At the ωB97M-V//ωB97X-D3(BJ) level, the reactant complex of the gas-phase abstraction In(CH3)3 + NH2 → In(CH2)(CH3)2 + NH3 (doublet) (remark: not checked against measurements) shows an enthalpy at 298 K relative to the separated reactants of -70.7 kJ/mol.

At the r²SCAN+rVV10 level, H-terminated 4H-SiC(000-1) (one H per top C atom) after adsorption of 6.1 HCl per nm² (cell area 0.98 nm²) (remark: a rebuilt layer, which a real surface needn't reach; on the hexagonally stacked one of this polytype's two terraces; this method missed its lab check on level shifts) shows a highest occupied level of the slab's upper half (relative to vacuum) of -5.56 eV and a lowest unoccupied level of the slab's upper half (relative to vacuum) of -2.63 eV.

At the PBE0-D3(BJ)/SMD//B3LYP-D4 with 12 explicit outer waters level, the reaction [Au(C2HO4)(H2O)](aq) ⇌ [Au(C2O4)(H2O)]⁻(aq) + H⁺(aq) (ligand, in any protonation state: oxalate) (remark: the same calculation in ωB97M-V/SMD missed its lab check; the method's mean absolute error on like measurements is 2.2 log units) shows a pKa at 25 °C of -0.8.

At the rev-vdW-DF2 level, CH3OH* dissociation to CH2OH* + H* on Br/Mo(321) with 6.3 Br atoms/nm² (A = 1.11 nm²) (remark: not checked against measurements; the layer rearranges into a higher form than its reference, and a lower one may exist) shows a reaction energy (each species adsorbed separately) of 0.08 eV.